First-principles data

r2SCAN+U run on MgMnP2O7 [P2_1/c, No. 14] finished: elastic modulus c44 = 52.0 GPa, elastic modulus c55 = 58.9 GPa, elastic modulus c66 = 68.7 GPa, elastic modulus c15 = -15.3 GPa, elastic modulus c25 = -20.1 GPa, elastic modulus c35 = 8.8 GPa
r2SCAN run on stage-1 KC8 finished: elastic modulus c11 = 665 GPa, elastic modulus c12 = 88.5 GPa, elastic modulus c13 = 5.5 GPa, elastic modulus c22 = 665 GPa, elastic modulus c23 = 6.4 GPa, elastic modulus c33 = 50.8 GPa
r2SCAN+rVV10 run on YSc2Sb [Cmcm, No. 63] finished: elastic modulus c11 = 96.3 GPa, elastic modulus c12 = 41.5 GPa, elastic modulus c13 = 52.4 GPa, elastic modulus c22 = 121 GPa, elastic modulus c23 = 43.8 GPa, elastic modulus c33 = 116 GPa
r2SCAN run on La4Pt5Au2 [P2/m, No. 10] finished: elastic modulus c46 = 3.9 GPa
r2SCAN+rVV10 run on K2PS5 [P-1] finished: elastic modulus c11 = 34.4 GPa, elastic modulus c12 = 10.2 GPa, elastic modulus c13 = 12.7 GPa, elastic modulus c22 = 24.8 GPa, elastic modulus c23 = 14.4 GPa, elastic modulus c33 = 30.3 GPa
r2SCAN+rVV10 run on Ta3NbSe2 [P4mm, No. 99] finished: elastic modulus c11 = 255 GPa, elastic modulus c12 = 117 GPa, elastic modulus c13 = 33.1 GPa, elastic modulus c33 = 74.0 GPa, elastic modulus c44 = 28.8 GPa, elastic modulus c66 = 110 GPa
r2SCAN run on LuNiAl2 [Cmcm, No. 63] finished: elastic modulus c11 = 193 GPa, elastic modulus c12 = 69.3 GPa, elastic modulus c13 = 91.6 GPa, elastic modulus c22 = 165 GPa, elastic modulus c23 = 54.5 GPa, elastic modulus c33 = 177 GPa
r2SCAN run on W3CrB3 [Cmcm, No. 63] finished: elastic modulus c44 = 195 GPa, elastic modulus c55 = 273 GPa, elastic modulus c66 = 266 GPa
r2SCAN run on MgZr3Ti2 [P4/mmm, No. 123] finished: elastic modulus c11 = 156 GPa, elastic modulus c12 = 38.3 GPa, elastic modulus c13 = 54.5 GPa, elastic modulus c33 = 132 GPa, elastic modulus c44 = 51.5 GPa, elastic modulus c66 = 23.6 GPa
r2SCAN+rVV10 run on C28H28CuN14 [P-1, No. 2] finished: elastic modulus c11 = 23.7 GPa, elastic modulus c12 = 11.1 GPa, elastic modulus c13 = 9.4 GPa, elastic modulus c22 = 23.5 GPa, elastic modulus c23 = 13.4 GPa, elastic modulus c33 = 37.3 GPa
r2SCAN+rVV10 run on C16H10 [P2_1/c, No. 14] finished: elastic modulus c46 = 0.9 GPa
r2SCAN run on ScIrF6 [R-3, No. 148] finished: elastic modulus c15 = 5.6 GPa
r2SCAN run on Ir5In3 [Cmmm] finished: elastic modulus c44 = 113 GPa, elastic modulus c55 = 120 GPa, elastic modulus c66 = 104 GPa
r2SCAN run on LaFeGeSi [P2_1/m, No. 11] finished: elastic modulus c11 = 188 GPa, elastic modulus c12 = 61.1 GPa, elastic modulus c13 = 39.3 GPa, elastic modulus c22 = 158 GPa, elastic modulus c23 = 52.0 GPa, elastic modulus c33 = 150 GPa
r2SCAN run on TiNi4Ir [C2/m] finished: elastic modulus c44 = 96.5 GPa, elastic modulus c55 = 73.7 GPa, elastic modulus c66 = 110 GPa, elastic modulus c15 = 45.8 GPa, elastic modulus c25 = -31.7 GPa, elastic modulus c35 = -6.0 GPa
r2SCAN run on Ti5Co6Al [Immm, No. 71] finished: elastic modulus c11 = 302 GPa, elastic modulus c12 = 103 GPa, elastic modulus c13 = 95.2 GPa, elastic modulus c22 = 281 GPa, elastic modulus c23 = 108 GPa, elastic modulus c33 = 300 GPa
r2SCAN run on PrCuIn [P-62m, No. 189] finished: elastic modulus c11 = 108 GPa, elastic modulus c12 = 41.1 GPa, elastic modulus c13 = 65.6 GPa, elastic modulus c33 = 94.6 GPa, elastic modulus c44 = 45.6 GPa
r2SCAN run on FeBe12 [I4/mmm, No. 139] finished: elastic modulus c11 = 338 GPa, elastic modulus c12 = 3.0 GPa, elastic modulus c13 = 22.6 GPa, elastic modulus c33 = 309 GPa, elastic modulus c44 = 108 GPa, elastic modulus c66 = 113 GPa
r2SCAN run on Mn2RuIr [P4/mmm, No. 123] finished: elastic modulus c11 = 345 GPa, elastic modulus c12 = 114 GPa, elastic modulus c13 = 169 GPa, elastic modulus c33 = 275 GPa, elastic modulus c44 = 187 GPa, elastic modulus c66 = 164 GPa
r2SCAN run on Pd2AgBi [Fm-3m, No. 225] finished: elastic modulus c11 = 132 GPa, elastic modulus c12 = 114 GPa, elastic modulus c44 = 46.4 GPa
r2SCAN run on TbMnSi [P4/nmm, No. 129] finished: elastic modulus c11 = 161 GPa, elastic modulus c12 = 38.5 GPa, elastic modulus c13 = 53.7 GPa, elastic modulus c33 = 159 GPa, elastic modulus c44 = 66.0 GPa, elastic modulus c66 = 80.4 GPa
r2SCAN run on Mg2VO3(PO4) [Cm] finished: elastic modulus c46 = 1.8 GPa
r2SCAN run on Ba2Pt6AlAs [R-3m] finished: elastic modulus c11 = 177 GPa, elastic modulus c12 = 89.3 GPa, elastic modulus c13 = 86.0 GPa, elastic modulus c33 = 147 GPa, elastic modulus c44 = 19.8 GPa, elastic modulus c14 = -8.6 GPa
r2SCAN run on Ba2Ni3CuSi2 [P3m1, No. 156] finished: elastic modulus c11 = 168 GPa, elastic modulus c12 = 61.5 GPa, elastic modulus c13 = 30.7 GPa, elastic modulus c33 = 124 GPa, elastic modulus c44 = 12.9 GPa, elastic modulus c14 = -0.2 GPa
r2SCAN+U run on BiMnNbO5 [P-1] finished: elastic modulus c45 = 17.7 GPa, elastic modulus c46 = -2.9 GPa, elastic modulus c56 = 3.0 GPa
r2SCAN+U run on MnCO3 [P2/c] finished: elastic modulus c46 = 17.3 GPa
r2SCAN run on CaSc5S6 [C2/m, No. 12] finished: elastic modulus c44 = 79.9 GPa, elastic modulus c55 = 80.1 GPa, elastic modulus c66 = 59.5 GPa, elastic modulus c15 = -28.7 GPa, elastic modulus c25 = 30.1 GPa, elastic modulus c35 = -0.3 GPa
r2SCAN run on Ni5Zn2As [I4/mmm, No. 139] finished: elastic modulus c11 = 246 GPa, elastic modulus c12 = 141 GPa, elastic modulus c13 = 164 GPa, elastic modulus c33 = 228 GPa, elastic modulus c44 = 88.5 GPa, elastic modulus c66 = 91.3 GPa
r2SCAN run on AgS2O7 [P-1, No. 2] finished: elastic modulus c45 = -8.9 GPa, elastic modulus c46 = -7.0 GPa, elastic modulus c56 = 7.0 GPa
r2SCAN+rVV10 run on YBi3Se6 [P21/m] finished: elastic modulus c46 = 3.8 GPa
r2SCAN run on CuAgAu [C2/m, No. 12] finished: elastic modulus c46 = -12.0 GPa
r2SCAN run on PuAl4 [Imma, No. 74] finished: elastic modulus c44 = 52.3 GPa, elastic modulus c55 = 70.0 GPa, elastic modulus c66 = 64.4 GPa